Q: What does transition-state theory with Eckart tunneling on ωB97M-V//ωB97X-D3(BJ) give for the gas-phase reaction Mo(N(CH3)2)4 + cyclo[CH2SiH2CH2SiH2] → Mo(CH2SiH2CH2SiH2N(CH3)2)(N(CH3)2)3 (second reactant: a molecular model of a carbosilane ring of two Si; surface modeled: a low-k organosilicate) (remark: not checked against measurements; another of the model's groups binds in the highest saddle, which may lie too low)?
A: The log10 of the per-collision reaction probability at 100 °C in the high-pressure limit is -15.0, the log10 of the per-collision reaction probability at 200 °C in the high-pressure limit is -13.3, the log10 of the per-collision reaction probability at 300 °C in the high-pressure limit is -12.2 and the log10 of the per-collision reaction probability at 400 °C in the high-pressure limit is -11.3.

Q: What does DFT-r2SCAN give for the Ti-terminated rock-salt TiN(111) / Al-terminated θ-CuAl2(110) junction (layers listed bottom to top, 19:7 commensurate supercell, up to 1.4% strain, close-packed directions misaligned by 10° between successive crystals) (remark: this method missed its lab check; an idealized interface)?
A: The adhesion work Wa of CuAl2 on underlying TiN is 3.11 J m⁻².

Q: What does r²SCAN-D4//ωB97X-D3(BJ) give for H2O oxidative addition at the (acac)Rh fragment to form (acac)RhH(OH) in the gas phase (acac: acetylacetonate) (remark: the same calculation in ωB97M-V missed its lab check on activation energies; a ground state's spin is unsure)?
A: The ΔH‡(298 K) relative to separated reactants on the triplet surface is 16.4 kJ/mol.

Task: estimate the r²SCAN+rVV10 on r²SCAN geometries result for (111) cleavage through a layer of substitutional Cd on Cu sites in cubic Cu [Fm-3m, No. 225] (Cd areal density 4.52 nm⁻², i.e. 1 per 4 in-plane primitive cells, uncharged cell, interlayer spacing 2.06 Å at the cut) (remark: not checked against measurements).
Answer: relaxed W_sep (total for the two surfaces) 2.94 J m⁻²

Task: estimate the r²SCAN+rVV10 result for CH3F on clean Ge(100)-p(2×2) with buckled dimers (intact molecule, surface coverage 0.78 nm^-2).
Answer: shortest bond from adsorbate F to surface Ge 2.34 Å, largest change in carbon-fluorine bond length on adsorption 0.037 Å and largest change in carbon-hydrogen bond length on adsorption -0.005 Å

Task: estimate the rev-vdW-DF2//r²SCAN+rVV10 result for SiH3(NEt2) adsorbed on bare α-Al2O3(0001) (coverage 0.73 per nm², reacted: split into SiC4H12N (on Al and O) and H (on Al), 1 Si-H bond opened) (remark: not checked against measurements; other products may be lower).
Answer: reactive adsorption energy relative to the gas-phase molecule (negative = exothermic) -2.41 eV

Q: What does HSE06 on r²SCAN+rVV10 geometries give for polar orthorhombic Pca2₁ HfO2 with Y on an Hf site paired with a vacant O site at the 180° domain wall on (010) (X2^- mode changes sign across the DW, polar layers unshifted (locally Pbca), q = +1, pair at (0, 0, 0) and (-0.25, -0.25, -0.25) in the nonpolar reference cell, O_3c site, 1 pair/53 Å² of DW, DW motion by O shifts across the cation plane) (remark: not checked against measurements)?
A: The domain-wall motion barrier without the defect, for the same wall area is 0.930 eV.

Task: estimate the ωB97M-V//ωB97X-D3(BJ) result for the gas-phase dissociative electron attachment e⁻ + GaMe2(Me-amd) → GaMe(Me-amd)⁻ + CH3 (Me-amd: N,N'-dimethylacetamidinato) (remark: not checked against measurements).
Answer: thermodynamic threshold (T = 0 K) 2.49 eV

Q: What does LAK on r²SCAN geometries give for an In atom (neighbours O at 2.07, 2.07, 2.15 and 2.19 Å; H at 2.00 Å; nearest metal Zn at 3.03 Å; 2.0 Å from the defect) at an O vacancy holding one H (charge 0; as H on metal; the missing O was bonded to 2 In and 1 Zn; nearest metals In at 2.3 Å, Zn at 2.5 Å, Zn at 2.6 Å, In at 2.7 Å and In at 2.8 Å) in amorphous InZnO_x (In/Zn = 1/5) (remark: not checked against measurements; a learned potential made the glass; the structure isn't a minimum in HSE06; the isotropic part lacks core polarization; this form is never the stable one in HSE06)?
A: The ¹¹⁵In Fermi contact hyperfine coupling is 43.0 MHz, the ¹¹⁵In hyperfine coupling tensor principal component (smallest in magnitude) is 36.9 MHz, the principal value of A(¹¹⁵In) with the second-largest magnitude is 37.4 MHz and the principal value of A(¹¹⁵In) with the largest magnitude is 54.9 MHz.

Task: estimate the r²SCAN + transition-state theory with a kT/h prefactor result for a Ga dangling bond (backed by two As and one O) near the interface of Al2O3 on cation-terminated In0.5Ga0.5As(001) (0.5 Å into the In0.5Ga0.5As from interface 2, the lower cation-terminated (001) face of In0.5Ga0.5As against Al2O3, total charge 0, reaction: Ga-H + H′2 → Ga-H′ + HH′) (remark: one path at one site in one model; the reactants have a lower arrangement; not checked against measurements).
Answer: log10 of the ZPE-corrected forward rate constant in s⁻¹ at 125 °C 10.0 and log10 of the ZPE-corrected forward rate constant in s⁻¹ at 400 °C 11.4

Task: estimate the DD-RSH-CAM result for Gd on Hf's site in monoclinic HfO2 [P21/c] (remark: this method missed its lab check).
Answer: maximum stable charge state, q_max 1 e and lowest thermodynamically stable charge state -1 e

Q: What does a collision-limit estimate on CCSD(T)//PBE0-D3(BJ) give for the gas-phase reaction InF2 → InF + F (remark: not checked against measurements)?
A: The log10 k∞ (s⁻¹), upper bound, 200 °C is -10.5, the log10 k∞ (s⁻¹), upper bound, 300 °C is -6.0 and the log10 k∞ (s⁻¹), upper bound, 400 °C is -2.8.

Task: estimate the r²SCAN+rVV10 result for Mo_6 cluster on graphene (lowest-energy 3D or upright configuration) (remark: the program warned about an electronic state).
Answer: shortest Mo-Mo bond length in the cluster 2.35 Å, distance to the nearest surface C atom 2.30 Å, net Bader charge of the cluster 1.66 e, cluster net spin magnetic moment from Hirshfeld analysis 0.0 μB and adhesion energy from a single-point free-cluster reference at the supported geometry (positive if bound) 3.87 eV

Q: What does DD-RSH-CAM give for a gold atom occupying a gallium lattice site (Au_Ga) in CuAu-ordered GaAlAs2 (ordered alloy)?
A: The nearest-neighbour Au–As distance, charge state +1 is 2.48 Å, the gold displacement from the lattice site in the +1 charge state is 0.12 Å, the nearest-neighbour Au–As distance, charge state 0 is 2.49 Å, the gold displacement from the lattice site in the 0 charge state is 0.10 Å, the nearest-neighbour Au–As distance, charge state -1 is 2.51 Å and the gold displacement from the lattice site in the -1 charge state is 0.04 Å.

Q: What does PBE0-D3(BJ) give for gaseous MoI3?
A: The permanent dipole moment is 0.00 D, the orbital energy of the HOMO, ε_HOMO is -6.86 eV, the theoretical E_LUMO − E_HOMO is 3.00 eV, the zero-point vibrational energy (ZPVE) is 5.1 kJ/mol and the absolute entropy at 298 K and standard pressure is 393 J/(mol K).

Q: What does RPBE on r²SCAN geometries give for Ag on Os's site at the I2 stacking fault on (0001) in Os [P63/mmc] (remark: not checked against measurements; the reference site may not be converged)?
A: The segregation energy at the site closest to the fault plane (negative = bound) is -0.743 eV.

Q: What does ωB97X-D3(BJ) give for gaseous PHCl2⁻ (doublet, anion of: dichlorophosphine)?
A: The P–H distance is 1.408 Å, the centre-to-ligand P–Cl distance is 2.363 Å, the Cl–P–Cl valence angle is 169 ° and the Cl–P–H angle is 85 °.

Q: What does rev-vdW-DF2 give for atomic N on the Si-terminated tetragonal MoSi2(112) surface (1.2 N/nm², most stable site) (remark: this method missed its lab check on pure metals)?
A: The Ead of N with μ_N = E(NH3) − (3/2) E(H2) (gas-phase molecules, negative if exothermic) is -0.10 eV.

Task: estimate the ωB97X-D3(BJ) result for gaseous OCH2CF3 (name: 2,2,2-trifluoroethoxyl radical).
Answer: zero-point energy 1.183 eV, smallest harmonic wavenumber 103 cm-1 and highest ν_harm 3038 cm-1

Q: What does LAK on r²SCAN geometries give for Sn-doped GaN (P63mc, 2.08% of Ga sites substituted, 9.2×10²⁰ cm⁻³) (without spin-orbit coupling, periodic arrangement of neutral dopant atoms, undoped bulk r2SCAN cell dimensions) (remark: the same calculation in HSE06 missed its lab check)?
A: The conductivity effective mass along c (pristine host, rigid-band model, same electron density) is 0.390 m₀ and the in-plane (⊥ c) electron optical mass for the rigid-band host at equal carrier concentration is 0.437 m₀.

Task: estimate the r²SCAN-D4/SMD//B3LYP-D4 result for the reaction of H2O with GeH(GeH3)3 in water to give GeH4 and GeH(OH)(GeH3)2 (1 M undissociated species in pure water, implicit solvent only) (remark: checked against only a few measurements).
Answer: Gibbs free energy change for the reaction at 25 °C 15.5 kJ/mol

Q: What does DFT-HSE06 give for substitutional N at the O site in amorphous HfO2 between two Pt(111) electrodes (0.9 Å from the terminating plane of the electrode at interface 1, local bonding 2 Hf + 1 Pt, density per area 9.9×10¹³ cm⁻²) (remark: one site in one model; the defect moves or rebonds away from this site; run without spin)?
A: The defect-to-electrode electron transfer (Bader charge analysis) is -0.05 and the nitrogen Bader charge is -0.91 e.

Task: estimate the rev-vdW-DF2 result for Ir(cyclo[CCHCHCHCH])(CO)2 adsorbed on Al/Ir-terminated IrAl(110) (remark: this method missed its lab check).
Answer: formation energy w.r.t. Ir(s) + CH4(g) + H2O(g) + H2(g) 7.82 eV

Task: estimate the B3LYP-D4/C-PCM result for the second transition state in the aqueous cleavage of the Si-O bond of Si(OH)F2-OH by HF2⁻ (3 further explicit waters, etchant at 1 mol/L, associative path; at this point: Si-O forms and H transfer).
Answer: d(Si–O) for the bond to the leaving group 1.740 Å, imaginary frequency (absolute value) 71 cm-1, forming Si–O bond distance 2.934 Å and angle between the forming bond and the leaving-group bond 83 °

Task: estimate the transition-state theory on rev-vdW-DF2//r²SCAN+rVV10 result for the reaction Ru(acac)2(CO)2 → Ru(acac)2(CO)* + CO (Ru(acac)2(CO)2 = bis(acetylacetonato)dicarbonylruthenium) on Cu2O(100) with 5.6 bridging OH per nm² (a model of copper's native oxide) (1.43 nm² cell, gas at 10 Pa) (remark: this method missed its lab check on sticking probabilities; with estimated vibrations).
Answer: log10 k_fwd (k_fwd in s⁻¹, adsorbed reactant) at 250 °C -4.0

Task: estimate the transition-state theory on r²SCAN+rVV10 result for the reaction [C6H6N]* + Ru(EtCp)2 → EtCp* + [C6H6N]Ru(EtCp)* (Ru(EtCp)2 = bis(ethylcyclopentadienyl)ruthenium) at a full inhibitor layer of aniline (bound by aniline → C6H6N* + ½ H2; 4.5 per nm²), less one molecule per cell, on clean TiN(100) (supercell area 1.78 nm², p_gas = 10 Pa) (remark: not checked against measurements; a lower path may exist; from a constrained structure, not a true saddle; with estimated vibrations).
Answer: log10 of the reaction probability per surface collision at 250 °C -44.7

Q: What does DFT-r2SCAN give for the hydrogen interstitial (H_i) in hexagonal Ti2AlC [P6_3/mmc, No. 194] (another low-lying interstitial site, hydrogen adjacent to 3 aluminum and 2 titanium atoms, 1.76 Å from the nearest aluminum position in the perfect crystal)?
A: The shortest hydrogen-aluminum distance is 1.98 Å and the shortest hydrogen-titanium distance is 2.20 Å.

Q: What does ωB97M-V/C-PCM//B3LYP-D4 give for In–N bond cleavage in In(OH)F(H2O)-NHIn(OH)2(H2O) (a cluster model of InN) by HCl in aqueous solution (explicit solvation by 3 extra waters, 1 molar etchant in preassociated form, bond from metal to entering group formed first) (remark: this method missed its lab check; the metal has fewer neighbors than in many solids, so may react far more easily than its film; the metal may hold too few waters; ωB97M-V's barriers on metals are below measured ones; forms with a further bridge, which can be much lower, were left out)?
A: The free energy of activation ΔG_act (25 °C, max. rise from reactants or any prior minimum) is 73.8 kJ/mol and the log10 of the Eyring rate constant per bond (s⁻¹) at 25 °C and 1 M preassociated etchant is -0.1.

Q: What does TASK give for a V_O centre in the near-interface region of the SiO2/4H-SiC(11-20) system (layer: amorphous SiO2, distance from interface 2: 0.6 Å, bonded atoms: 1 C + 1 Si) (remark: one site in one model; the same calculation in HSE06 missed its lab check)?
A: The +1/0 CTL referenced to the 4H-SiC VBM is 0.42 eV.

Task: estimate the harmonic transition-state theory on r²SCAN+rVV10//rev-vdW-DF2 result for SiHCl2(ads) → SiCl2(ads) + H(ads) on Si-terminated NbSi2(10-12) (remark: the same calculation in rev-vdW-DF2 missed its lab check on barriers).
Answer: log10 of the forward rate constant in s⁻¹ at 200 °C 9.7, log10 of the forward rate constant in s⁻¹ at 300 °C 10.4, log10 of the forward rate constant in s⁻¹ at 400 °C 10.9 and log10 of the backward rate constant in site⁻¹ s⁻¹ at 300 °C and unit coverages 7.9

Q: What does r²SCAN-D4//ωB97X-D3(BJ) give for gaseous SnH(OMe)2 (name: hydridodimethoxotin) (remark: not checked against measurements)?
A: The vertical IE is 8.15 eV, the adiabatic ionization energy (AIE) is 7.44 eV, the EA (vertical) is 1.66 eV, the EA_adiab is 2.44 eV and the vertical detachment energy of the anion is 3.05 eV.

Task: estimate the LAK ΔSCF on r²SCAN geometries result for a Zn atom (neighbours O at 1.91, 2.00 and 2.14 Å; H at 1.81 Å; nearest metal Ga at 2.83 Å; 1.81 Å from the defect) at an O vacancy holding one H (charge +1; as H on metal; the missing O was bonded to 1 In, 1 Ga and 1 Zn; nearest metals Zn at 1.9 Å, In at 2.2 Å, Zn at 2.7 Å, Ga at 2.9 Å and In at 3.2 Å) in low-density a-InGaZnO4 model with ρ = 5.24 g·cm⁻³ (remark: not checked against measurements; a learned potential made the glass; without the cell's charged background, about 0.2 eV higher per unit of positive charge).
Answer: Zn 2p core-level binding energy shift relative to the Zn average in the defect-free film 0.91 eV